Calculated properties

[GGA-PBE] Cr2ZrTe4 [C2/m, no. 12]: volume per atom = 26.3 Å³ per atom